DFT results

## orthorhombic AgCuGa2 (Pmm2)
GGA-PBEsol results
bulk modulus B_0: 100 GPa